Calculated properties

compound; symmetry; theory; remark; excess enthalpy over a mechanical mixture of I-42m In4P3Sb and I-42m In4As3Sb [meV/atom]
ordered InAs0.5P0.25Sb0.25; I-4; r²SCAN; doubtful: it includes the strain energy of another functional's geometry; 3.065